Zr<sub>2</sub>AuGe<sub>2</sub> (space group P4/mbm), (100) surface, 10.2 Å film / r2SCAN+SOC / E<sub>vac</sub> − E<sub>F</sub> 3.6 eV